DFT results

With LAK ΔSCF on r²SCAN geometries, we obtain for an O atom (of a hydroxyl; neighbours In at 2.18 Å (which has 5 O), In at 2.28 Å (6 O), In at 2.38 Å (5 O); H at 0.977 Å; 0.98 Å from the defect) at interstitial H (charge +1; as a hydroxyl; nearest metals In at 2.6 Å, Ga at 2.6 Å, In at 2.7 Å, Ga at 2.8 Å and In at 2.8 Å) in amorphous indium gallium zinc oxide with an atomic ratio of In:Ga:Zn = 2:1:1 (remark: a learned potential made the glass; without the cell's charged background, about 0.2 eV higher per unit of positive charge) a core-level O 1s binding-energy shift (relative to its element's mean in the defect-free film) of 1.92 eV.
With r²SCAN ΔSCF on HSE06 geometries, we obtain for an O atom (bonded to 1 H at 0.97 Å, 2 Zn at 2.05 to 2.15 Å and 1 In at 2.30 Å; bonded to the added H; 5.2 Å into the amorphous InGaZnO4 from the interface) at interstitial H (charge +1; 6.0 Å into the amorphous InGaZnO4 from the interface) in a stack of amorphous SiO2 on amorphous InGaZnO4 (remark: atoms' shifts narrowly missed their lab check; one small model of the interface) a core-level O 1s binding-energy shift (relative to the same atom without the defect) of 2.19 eV.
With r²SCAN ΔSCF on HSE06 geometries, we obtain for an O atom (bonded to 3 Hf at 2.08 to 2.16 Å; 4.3 Å into the amorphous HfO2 from the SiO2/HfO2 interface nearest the channel's upper face) in a stack of Si(001)/SiO2/HfO2 stack (remark: atoms' shifts narrowly missed their lab check; one small model of the interface; includes this model's interface dipole) a core-level O 1s binding-energy shift (relative to the mean line inside the amorphous SiO2 on the channel's upper face) of -1.68 eV.
Calculations on N on O's site next to Si on Al's site in α-Al2O3 [R-3c] (charge 0, atom: O with 1 Si at 1.79 Å and 3 Al at 1.91 to 2.05 Å, 1.8 Å from the defect) with r²SCAN ΔSCF (remark: such values missed their lab check) yield a core-level O 1s binding-energy shift (relative to the perfect crystal) of 0.37 eV, an initial-state part of the O 1s shift (relative to the perfect crystal) of 0.52 eV and a final-state (screening) part of the O 1s shift (relative to the perfect crystal) of -0.15 eV.